| crystal | space group | system | theory | remark | result |
|---|---|---|---|---|---|
| InAlP2 | P-4m2 | H on P's site | hybrid DFT (HSE06) | - | highest stable charge q 2 e |
| orthorhombic ordered Mg0.5Zn0.5O | Pmc21, orthorhombic | substitutional Au impurity at the Mg site (AuMg), an ordered alloy | DD-RSH-CAM | a further charge may be stable; this method missed its lab check | highest stable charge q 3 e; minimum stable charge state -1 e |
| bixbyite lanthanum sesquioxide | - | substitutional W impurity at the La site (WLa), on the 24d site with 6 O neighbours at a mean 2.45 Å | r²SCAN with HSE06 band edges | - | highest stable charge q 3 e |
| MgZnSe2 | P-4m2 | interstitial P, an ordered alloy | DD-RSH-CAM | a lower state may be missing; the guest may have taken a host atom's site; a further charge may be stable; this method missed its lab check | highest stable charge q 3 e |